When the As–B complex (As_Si–B_Si) in low quartz (silicon dioxide) (charge +1, spin 1/2, about C1 symmetry, nucleus: O with 2 Si at 1.61 to 1.63 Å, 2.63 Å from the atom with the most spin) is calculated with hybrid DFT (HSE06) (remark: HSE06, which gave the structure, may spread the hole too far), the PAW-sphere p spin population of the atom is 0.029 electrons.